DFT results

* TaNbPt2SSe7 in Pm: PBEsol (remark: doubtful: it includes the strain energy of another functional's geometry) ΔE_mix vs. Pm Ta2Pt2SSe7 and Pm Nb2Pt2SSe7 2.794 meV/atom